DFT results

DFT-r2SCAN predicts that an O vacancy in the near-interface region of SiO$_{2}$ on polar-face GaN (6.1 Å into the amorphous SiO2 from interface 1, the Ga face, (0001), of GaN against SiO2, total charge 0, reaction: Si-Si + HF → Si-F + H-Si) (remark: one path at one site in one model; may include a change elsewhere in the stack; only H's modes are counted; not checked against measurements) has a ΔZPE of the forward barrier for H of -0.157 eV, a ΔE$_{ZPE}$‡ (forward, D) of -0.111 eV, a ΔE$_{ZPE}$,rev (H) of -0.109 eV, a zero-point energy correction to the reverse barrier for deuterium of -0.077 eV, a zero-point energy contribution to ΔE of reaction, with hydrogen of -0.048 eV and a ΔZPE of reaction for D of -0.034 eV.

r2SCAN+rVV10 gives initially bare Al(100), after adsorbing 6.3 Br per nm² (1.27 nm² cell) (remark: a rebuilt layer, which a real surface needn't reach; this method missed its lab check on level shifts) an electronic work function of 5.59 eV and a work function change relative to the unmodified surface of 1.17 eV.

r2SCAN+rVV10 predicts that yttrium and phosphorus co-doped Hf$_{0.5}$Zr$_{0.5}$O$_{2}$, monoclinic P21/c polymorph, 3.12% and 3.12% of cation sites respectively (stress-free, one quasi-random Hf15Zr15YPO64 cell) has a Bader charge of Y (average) of 2.24 e, a Bader charge of Hf (average) of 2.72 e, a Bader charge of Zr (average) of 2.68 e, a Bader charge of P (average) of 3.85 e and a Bader charge of O (average) of -1.36 e.

rev-vdW-DF2 predicts that the band of the O-H stretch of OH bonded to Ga and In (one mode per cell) at the reacting site before the step O-H* + O-AlMe2* → (O)2AlMe* + CH4 (earlier: AlMe3 monomer binds at O-H and loses Me as CH4) on amorphous InGaZnO4 with 6.9 OH per nm² (1.2 nm² cell) (remark: one small patch, and a learned potential made the glass) has a mean length of the bonds involved in the stretch of 0.974 Å.

r2SCAN-D4//rev-vdW-DF2 gives solid Gd(C5Me5)2(C6H8N) (C6H8N has SMILES Cc1ccc(C)[n-]1) (molecular crystal, space group P21/c, 4 formula units per primitive cell, hypothetical packing copied from the Y analogue) (remark: the same calculation in rev-vdW-DF2 missed its lab check on differences between like compounds) a static-lattice sublimation energy of 133.2 kJ mol⁻¹, an enthalpy of sublimation at 298 K, estimated as the static sublimation energy minus 2RT of 128.2 kJ mol⁻¹ and a D4 vdW part of the vibrationless sublimation energy of 91.5 kJ mol⁻¹.

LAK on r2SCAN geometries predicts that an O atom (bonded to 2 Ga and 2 Zn; 3.28 Å from the defect) at interstitial H (charge +1; as a hydroxyl; nearest metals Ga at 2.4 Å, Zn at 2.5 Å, Ga at 2.5 Å, Ga at 2.6 Å and Zn at 3.3 Å) in amorphous Ga-Zn mixed oxide with a molar Ga-to-Zn ratio of 2:1 (remark: such values missed their lab check; a learned potential made the glass) has a ¹⁷O quadrupole coupling C_Q (eQV_zz/h) of -3.73 MHz.

DFT-HSE06 gives substitutional Ca on the Ga site (Ca$_{Ga}$) in monoclinic Ga$_{2}$O$_{3}$ (on the Ga site with 6 O neighbours at a mean 2.00 Å, net spin 1 μB at charge 0 and 0 μB at charge -1) (remark: such values missed their lab check) an accepting-mode phonon energy ħΩ for charge state 0, along the 0/-1 configuration coordinate of 28 meV, an energy released on relaxing charge state -1 from the equilibrium geometry of charge state 0 to its own of 1.31 eV, a HR factor, q = -1, starting at the q = 0 geometry of 33, an accepting-mode phonon energy ħΩ for charge state -1, along the 0/-1 configuration coordinate of 35 meV and an emission linewidth at 0 K for electron capture by the 0 charge state of 0.57 eV.

DFT-r2SCAN gives Gd on Li's site in ferroelectric LiNbO3 [R3c] a number of unpaired non-4f electrons (q = +2) of 0.0 and a number of unpaired non-4f electrons (q = +1) of 1.

HSE06-D3(BJ)//r2SCAN+rVV10 with a ωB97M-V cluster correction gives the etch step (*O)3SiF + HF(g) + NH3(g) → (*O)2SiF2 + *OH + NH3(g) (HF breaking the Si-O back bond, with NH3 as the proton's relay) on α-quartz SiO$_{2}$ (10$\bar{1}$0) slab, vicinal silanol coverage 7.6 nm⁻² (1.31 nm² cell) (remark: r2SCAN+rVV10 missed its lab check on barriers; a better way to the gas may need less; a higher saddle may lie on the way; a proton is already shared or passed in the adsorbed state; the reference surface relaxed to a lower form) an overall E$_{a}$ (max. rise from any state to a later one, incl. desorption) of 2.08 eV.

DFT-HSE06 gives barium and tungsten co-doped HfO$_{2}$, monoclinic P21/c polymorph, 3.12% and 3.12% of cation sites respectively (stress-free, one quasi-random Hf30BaWO64 cell) (remark: not checked against measurements) a computed E$_{g}$ (counting any defect levels) of 3.50 eV.

rev-vdW-DF2 predicts that HCOOH* on O-precovered Ru(0001), 9.8 O nm⁻² (1.02 nm² cell) has a Bader charge on the adsorbate (net) of 0.04 e, an adsorption-induced work function shift Δφ of -0.77 eV and a harmonic ν$_{max}$ of the adsorbate of 3073 cm⁻¹.

RPBE//rev-vdW-DF2 predicts that the elementary step NiCl$_{2}$* + Si* → NiCl* + SiCl* on Ni(111) (remark: the saddle is only one stage's, and another may be higher; a lower minimum lies just before the saddle; DFT didn't follow the whole path) has an E$_{TS}$ − E$_{IS}$, with the reactants adsorbed separately as the initial state of 0.07 eV.

r2SCAN on r2SCAN+rVV10 geometries predicts that a C atom (in a molecule with no bond to the surface; bonded to 2 H and 2 C) of intact adsorbed (3-aminopropyl)triethoxysilane on (0001)-oriented α-Al$_{2}$O$_{3}$ with its surface hydroxylated to 15.3 bridging OH per nm² (coverage 0.73 per nm²) has a net Bader charge of the carbon atom in the ground state of 0.05 e, a Bader charge on core-ionised C, counting the hole's positive charge of -1.05 e and a number of electrons gained by the adsorbate on core-hole formation from Bader analysis, which overestimates the charge transfer of 0.07.

PBEsol on rescaled r2SCAN geometries predicts that a freestanding 1.88 nm thick membrane with (101) surface orientation, made of Al$_{3}$Hf [I4/mmm] (D022 structure, 21 atomic layers, both faces Al-terminated and cut 0.90 Å above the next Al layer, 300 K, current along [010]) (remark: not checked against measurements; partly reconstructed from the ideal cut) has a ballistic Landauer conductance per unit width at μ − E$_{F}$ = -0.2 eV of 11.0 G₀/nm, a ballistic Landauer conductance per unit width at μ − E$_{F}$ = -0.1 eV of 10.5 G₀/nm, a ballistic Landauer conductance per unit width at μ − E$_{F}$ = +0.1 eV of 9.08 G₀/nm and a ballistic Landauer conductance per unit width at μ − E$_{F}$ = +0.2 eV of 8.67 G₀/nm.

HSE06 on r2SCAN geometries predicts that a Zn atom (bonded to 4 O; 3.27 Å from the defect) at an O vacancy (charge 0; the missing O was bonded to 1 In and 2 Ga; nearest metals Ga at 1.5 Å, Ga at 1.6 Å, In at 2.3 Å, Zn at 2.9 Å and Zn at 2.9 Å) in amorphous In-Ga-Zn oxide (In:Ga:Zn = 1:2:1) (remark: such values missed their lab check; a learned potential made the glass) has an electric quadrupole interaction constant C_Q(⁶⁷Zn) of 24.6 MHz.

r2SCAN+rVV10//rev-vdW-DF2 predicts that the reaction RhCp(CO)2* → RhCp(CO)* + CO* on Rh(111) precovered with 5.7 CO per nm² (1.57 nm² cell) (remark: the same calculation in rev-vdW-DF2 missed its lab check on clean surfaces' barriers; the slab's lower magnetic state isn't used; the clean surface's value is doubtful) has a transition-state destabilization relative to the clean surface, both energies referenced to the gas (positive = less stable) of -0.32 eV.